DFT results

With DFT (PBEsol), we obtain for a neutral vacant iron site in TaFe$_2$Pb$_3$O$_9$ in P$\bar{3}$m1 (30-atom host supercell, chemical potentials taken from the elemental phases) a formation energy E$_f$ of 3.76 eV.
Calculations on neutral selenium on the cadmium site (site 5 of 8) in Cd$_4$SSe$_3$ in Pm (32-atom host supercell, chemical potentials taken from the elemental phases) with DFT (PBEsol) yield a formation energy E$_f$ of 2.87 eV.